Computed values

At the HISS level, a (1 0 0)-oriented surface of cesium copper manganese chloride Cs2CuMnCl6 in I4/mmm, no. 139 (thickness t = 14.4 Å) shows a max. atomic spin moment ms of 4.549 μ_B.
According to HSE12, a (0 0 1)-oriented surface of gadolinium sulfide Gd2S3 in Pnma, no. 62 (thickness t = 15.1 Å) has a max. atomic spin moment ms of 7.027 μ_B.